First-principles data

monoclinic AlGa2AsN2 (Pm, No. 6) by DFT-PBEsol -> density ρ 4.947 g cm⁻³, mean NN distance 1.998 Å, mean As–neighbor distance (4 nearest neighbors) 2.382 Å
orthorhombic PbSnSi4Ge6 (C222, No. 21) by DFT-PBEsol -> electronic density of states near the Fermi level (within about 0.4 eV) 0.092 states/eV per atom
InGa2As3 (Imm2), (010) surface, 6.2 Å film by HSE03 -> calculated band-gap energy 0.53 eV
monoclinic Sn4CuAu3 (P2/m, No. 10) by DFT-r2SCAN -> electronic density of states near the Fermi level (within about 0.4 eV) 0.326 states/eV per atom